Computed values

formula, symmetry, case, method, remark, E_surf [J m-2]
PdGa3, "Cmcm, #63", "(100) slab, slab thickness = 5.1 Å", PBEsol, -, 0.98
Ti2GaC MAX phase, "P6_3/mmc, #194", "(11-20) slab, slab thickness = 4.6 Å", r2SCAN, -, 2.50
La4Sn2O, "I4/mmm, #139", "(100) slab, slab thickness = 4.8 Å", PBEsol, -, 0.86
PdAu, "Pmma, #51", "(100) slab, slab thickness = 4.7 Å", PBEsol, -, 1.33
AuCuSn2, "R-3, #148", "(11-20) slab, slab thickness = 3.7 Å", HSE06, doubtful: it includes the strain energy of another functional's geometry, 0.56
In2Al, "C2/c, #15", "(001) slab, slab thickness = 6.7 Å", PBEsol+D3(BJ), doubtful: it includes the strain energy of another functional's geometry, 0.92
BaBi2O6, P-31m, "(10-11) surface, 11.1 Å film", LDA, -, 0.82
cadmium sulfide (CdS), "Pmmn, #59", "(010) slab, slab thickness = 19.1 Å", PBEsol, -, 0.28
YPt5Al2, "I4/mmm, #139", "(100) slab, slab thickness = 10.2 Å", PBEsol, -, 1.93
Mn4GaC2As, P-6m2, "(11-20) surface, 5.8 Å film", HSE06, doubtful: it includes the strain energy of another functional's geometry, 1.31
SrRhSn, "P4/nmm, #129", "(100) slab, slab thickness = 6.7 Å", PET-OMAD-S (machine-learned potential), -, 0.75
CsAu2P, "Cmcm, #63", "(110) slab, slab thickness = 8.7 Å", r2SCAN, -, 0.53
CrIr, "P4/mmm, #123", "(110) slab, slab thickness = 16.8 Å", PET-OMat-S (machine-learned potential), -, 2.92
ordered Sr0.5Ca0.5Te2, "P4/nbm, #125", "(100) slab, slab thickness = 13.7 Å", r2SCAN, -, 0.42
InGaTe3, "P2_1/c, #14", "(001) slab, slab thickness = 11.0 Å", PBEsol, -, 0.31
Cr2Mn, P-3m1, "(0001) surface, 12.2 Å film", r2SCAN, doubtful, 3.56
La2IrAg, "R-3m, #166", "(11-20) slab, slab thickness = 6.3 Å", SevenNet-0 (machine-learned potential), "doubtful: the cells may differ in a second way, such as a distortion that only some of them made, so their differences needn't come from the stated change", 0.72
TaAuAg, "P4/nmm, #129", "(110) slab, slab thickness = 4.0 Å", PBEsol, -, 1.77
BZrN2Cl, "I-4m2, #119", "(100) slab, slab thickness = 3.9 Å", PET-MAD-S 1.6 (machine-learned potential), -, 0.33
Ta3MoGa2C2, "P3m1, #156", "(11-20) slab, slab thickness = 7.7 Å", AM05, doubtful: it includes the strain energy of another functional's geometry, 2.91
Ta4Ru5Zn, "P4/mmm, #123", "(110) slab, slab thickness = 8.9 Å", PET-OMat-S (machine-learned potential), -, 2.09
RuCuAl3, "I4mm, #107", "(110) slab, slab thickness = 8.8 Å", r2SCAN, -, 1.38
TiPt2Al, P4/mmm, "(110) surface, 6.0 Å film", PET-OMat-S (machine-learned potential), -, 1.67
Nb4AgSnC2, "P-6m2, #187", "(11-20) slab, slab thickness = 7.9 Å", LDA, doubtful: it includes the strain energy of another functional's geometry, 2.54